Computed values

formula, symmetry, system, method, remark, result
monoclinic SrTiF5, #15, at 1.5 GPa, DFT (r2SCAN), -, largest spin moment on one atom 0.756 μB
Zn3Se2Te, I-4m2, -, vdW-DF-C09, -, volume 25.0 Å³ per atom
orthorhombic AgBiSnS4, #74, -, DFT (PBEsol), -, formation energy -0.34 eV per atom
YScP2, R-3m, -, PET-OMAD-S (machine-learned potential), -, volume 20.0 Å³ per atom
orthorhombic Hg4CdSe4Te, #44, on the lattice of Hg4ZnSe4Te, PBEsol+U, -, calculated band gap 0.00 eV
tetragonal Mg2ZnO3, #129, -, DFT (PBEsol), -, volume 9.5 Å³ per atom
monoclinic Pb6STe5, #12, -, DFT (PBEsol), doubtful, mean electron effective mass 0.12 electron masses
Ca3AgSn2, P4/mmm, -, SevenNet-l3i5 (machine-learned potential), without LO-TO splitting, highest zone-center phonon frequency 155 cm⁻¹
tetragonal Sc2AsSe, #123, -, DFT-LDA, -, bulk modulus 100 GPa
tetragonal HfAlSe, #129, -, DFT (PBEsol), -, formation energy -0.80 eV per atom
orthorhombic Ta4Pd3Pt3, #65, -, vdW-DF2, -, density of states within about 0.4 eV of the Fermi level 0.786 states/eV per atom; energy of mixing from Ta2Pd3 and Ta2Pt3 in the I4/mmm structure -13.54 meV/atom
CoPd3, Pm-3m, -, PBEsol+DMFT, -, largest lasting moment of a d shell in the paramagnet 1.906 μB; largest instantaneous moment of a d shell 1.986 μB